Q: What does PBEsol give for MnZnTe₂ [Pmmm, #47] (+0.75% (010) biaxial strain)?
A: The V/N is 22.6 Å³/atom.

Q: What does LAK give for In2Ga3Al3N8 [Pm] (Pm order with 43% unlike pairs)?
A: The computed VBM–CBM gap is 1.75 eV.